Calculated properties

Crystal & Symmetry & Method & Remark & net magnetic moment μ [μB per atom] \\
\hline
K2S11 & C2 & r²SCAN+rVV10 & - & 0.00 \\
Li2Ti2As2O & I4/mmm & DFT (r2SCAN) & - & 0.00 \\
triclinic Pd$_{29}$NiCs$_2$S$_4$ & P1, #1 & DFT (r2SCAN) & the magnetic order is undecided & 0.18 \\
Mg7Nb18O36 & P-3m1 & DFT (r2SCAN) & - & 0.00 \\
tetragonal CoTe (cobalt(II) telluride) & P4/nmm, #129 & DFT-LDA & - & 0.00 \\
Si24O47 & P2 & r²SCAN+rVV10 & - & 0.00 \\
rhombohedral Co$_3$CrHf$_2$ & R$\bar{3}$m, #166 & DFT (r2SCAN) & - & 0.88 \\
hexagonal NaBC & P6$_3$/mmc, #194 & DFT (r2SCAN) & - & 0.00 \\
rhombohedral SnZrS$_3$ & R$\bar{3}$, #148 & r²SCAN+rVV10 & - & 0.00 \\
Zr3N4 & I4/mmm & DFT (r2SCAN) & - & 0.00 \\
Cu2CdGe3S8 & C2 & DFT (r2SCAN) & - & 0.00 \\
cubic Al$_2$NiFe & Fm$\bar{3}$m, #225 & DFT (r2SCAN) & - & 0.00 \\